{"compound": "atomic N adsorbed on α-cristobalite SiO2(101) with 4.9 Cl per nm²", "system": "adsorbate density 0.61 nm^-2", "method": "r²SCAN+rVV10", "remark": "not checked against measurements; at best metastable, as a reacted form is lower in r2SCAN+rVV10", "adsorbate binding energy Eb (more negative = stronger binding) [eV]": -0.12, "adsorption energy referenced to half a gas-phase N2 molecule [eV]": 4.68}
{"compound": "amorphous ternary oxide containing gallium and zinc in a mole ratio of 2 to 1", "system": "O atom (bonded to 2 Ga and 1 Zn; 2.81 Å from the defect) at an O vacancy holding two H (charge 0; as two H on metals; the missing O was bonded to 2 Ga and 2 Zn; nearest metals Zn at 1.7 Å, Ga at 2.0 Å, Ga at 2.2 Å, Zn at 2.4 Å and Zn at 3.5 Å)", "method": "LAK on r²SCAN geometries", "remark": "such values missed their lab check; a learned potential made the glass; the sign means little, as η is near 1", "¹⁷O quadrupolar coupling constant C_Q [MHz]": 4.64}
{"compound": "bare monoclinic HfO2(001)", "system": "Ti atom (bonded to 4 Cl, and to O of the surface) of intact adsorbed TiCl4, coverage 0.95 per nm²", "method": "r²SCAN ΔSCF on r²SCAN+rVV10 geometries", "remark": "its lab check passed, but had no case like this; the surface is metastable, as it has a lower form; its calibration, in a metal, may not carry over; at best metastable, as a reacted form is lower; less sure, as electrons probably drifted into a level that the hole pulls down; less sure for a transition metal in a compound", "binding energy Eb of the titanium 2p3/2 level with respect to the vacuum level of the surface without adsorbates (calibrated to one measured line) [eV]": 463.48}
{"compound": "pristine Rh(111)", "system": "band of the symmetric Rh-O stretch of O bonded to C and three Rh (mixed with the skeletal bend at Rh bonded to O and 9 Rh; one mode per cell) at the reacting site before the step OMe* + H* → MeOH (earlier: MeOH dissociates at a bond to H), supercell cross-section 1.0 nm²", "method": "rev-vdW-DF2", "remark": "such values missed their lab check in r2SCAN+rVV10", "harmonic frequency [cm⁻¹]": 317}
{"compound": "p(2×2)-O/Ir(111) (0.25 ML, fcc hollow)", "system": "F atom (bonded to C; one of 6 alike) of intact adsorbed hexafluoroacetylacetone (enol), 0.98 nm⁻² coverage", "method": "r²SCAN ΔSCF on r²SCAN+rVV10 geometries", "remark": "not checked against measurements; a bond of the surface opens", "core-level F 1s binding-energy shift (relative to F bonded to C in gaseous Hhfac, a mean over 6 such atoms, after adding the adsorbate-free surface's work function) [eV]": -1.95, "initial-state part of the F 1s shift (relative to F bonded to C in gaseous Hhfac, a mean over 6 such atoms, after adding the adsorbate-free surface's work function) [eV]": 0.19, "final-state (screening) part of the F 1s shift (relative to F bonded to C in gaseous Hhfac, a mean over 6 such atoms, after adding the adsorbate-free surface's work function) [eV]": -2.14}
{"compound": "Si28B6P4O75 model of BPSG with three B and two P for every 14 Si", "system": "reaction B-O + CH3OH → B-OCH3 + H-O of one molecule with one B-O bond, at one 1.37 Å bond between the attacked B (bonded to 3 O) and the leaving O (bonded to 1 B and 1 Si, bond angle 125°), selected for its low transition state", "method": "r²SCAN+rVV10", "remark": "this method missed its lab check on reaction energies; the glass is a bond-switching model", "ΔE_rxn (vs. free molecule + empty glass, negative = favourable) [eV]": -0.25}
{"compound": "bare Al(111) surface", "system": "C atom (in C11H10Co2O5; bonded to H, C and 2 Co) of the adsorbed product of the step CCTBA → CO* + C11H10Co2O5* (CCTBA dissociates at its Co-C bond), 0.91 nm⁻² coverage", "method": "r²SCAN ΔSCF on r²SCAN+rVV10 geometries", "remark": "not checked against measurements; the product may have lower forms", "initial-state part of the C 1s shift (relative to C bonded to H, C and 2 Co in gaseous CCTBA, after adding the adsorbate-free surface's work function) [eV]": 0.03}
{"compound": "H_fcc/Ru(0001) at θ_H = 1", "system": "C atom (in a molecule with no bond to the surface; bonded to H and 2 C; one of 5 alike) of intact adsorbed benzaldehyde, 0.99 nm⁻² coverage", "method": "r²SCAN on r²SCAN+rVV10 geometries", "Bader charge on C in the ground state [e]": 0.01, "difference between the highest and lowest initial-state C 1s shifts of like atoms [eV]": 0.16}
{"compound": "Co diffusion along the Σ9 (114)[1-10] symmetric tilt grain boundary in fcc Cu", "method": "DFT (PBEsol)", "remark": "the same calculation in r2SCAN missed its lab check", "segregation energy from the Cu lattice interior, most stable bulk site as reference (negative = stable segregation) [eV]": 0.02}
{"compound": "amorphous Si3N4 surface terminated with 4.3 NH2 and 4.3 NH groups per nm²", "system": "band of the antisymmetric N-H stretch of weakly hydrogen-bonded NH2 bonded to Hf and Si (one mode per cell) at the reacting site after the step N-H* + HfCl4 → N-HfCl3* + HCl, supercell cross-section 1.2 nm²", "method": "r²SCAN+rVV10", "remark": "not checked against measurements; one small patch, and a learned potential made the glass; the product may have lower forms", "infrared intensity I⊥ (per cell, field perpendicular to the surface plane) [km/mol]": 7.1}
{"compound": "HfSiO4", "space_group": "I41/amd", "system": "F on O's site next to Ti on Hf's site, charge 0, spin 1/2, about Cs symmetry, nucleus: F with 1 Si at 1.65 Å and 1 Hf at 2.23 Å, part of the defect, 2.77 Å from the atom with the most spin", "method": "hybrid DFT (HSE06)", "remark": "in a test radical the isotropic part was over 25% off the all-electron value", "¹⁹F isotropic hfc constant [MHz]": 95.6, "¹⁹F axial hyperfine parameter (A∥ − a_iso)/2 [MHz]": 14.5}
{"compound": "unsupported 6-cation-layer (001) slab cleaved from ferroelectric o-Hf0.5Zr0.5O2 (Pca21)", "system": "c polar axis, Hf and Zr ordered in alternate planes, 1×2 lateral cell, 2 pairs of OH⁻ (positive face) and H⁺ (negative face), 2 Dy at Hf sites plus 1 O vacancy per 53 Å² cell, dopants in the surface cation layer of the positive face", "method": "LDA on r²SCAN+rVV10 geometries", "remark": "not checked against measurements; includes a lasting rearrangement of the host; sensitive to the arrangement of H", "change in vacuum-level offset upon doping (positive-polarization face minus negative-polarization face) [eV]": -0.21}
{"compound": "a-InGaZnO4", "system": "reaction In-O + HBr → In-Br + H-O of one molecule with one In-O bond, for one 2.19 Å bond chosen for a low-energy transition state, attacked In bonded to 6 O, leaving O bonded to 1 Zn and 3 In at 93°, 98° and 128° to that bond", "method": "r²SCAN on r²SCAN+rVV10 geometries", "remark": "the same calculation in r2SCAN+rVV10 missed its lab check on reaction energies; a learned potential made the glass; other bonds change too; the search is unsure in glasses with a metal; the molecule falls apart with no barrier; the attacked bond doesn't fully break", "ΔE_rxn (vs. free molecule + empty glass, negative = favourable) [eV]": 0.53}
{"compound": "gaseous RhH2(SiH3)(PF3)3", "method": "ωB97X-D3(BJ)", "electric dipole magnitude [D]": 1.25}
{"compound": "Si(100)-(2×1) with coadsorbed NH2 and H (one pair per dimer, all NH2 along one edge of the dimer row)", "system": "band of the rock of NH2 bonded to Hf and Si (mixed with the twist of NH2 bonded to Hf and Si; one mode per cell) at the reacting site after the step N-H* + Hf(NEtMe)4 → N-Hf(NEtMe)3* + HNEtMe, supercell cross-section 1.2 nm²", "method": "r²SCAN+rVV10", "remark": "the product may have lower forms", "harmonic frequency [cm⁻¹]": 499, "ν̃_harm with H replaced by ²H [cm⁻¹]": 411}
{"compound": "aqueous half-reaction [TiOCl3(OH)]²⁻ + H2O + H⁺ + e⁻ ⇌ [TiCl3(OH)2(H2O)]²⁻", "method": "PBE0-D3(BJ)/SMD//B3LYP-D4 with no outer waters", "remark": "the same calculation in ωB97M-V/SMD missed its lab check; the method's mean absolute error on like measurements is 0.38 V", "E° vs SHE [V]": -0.39}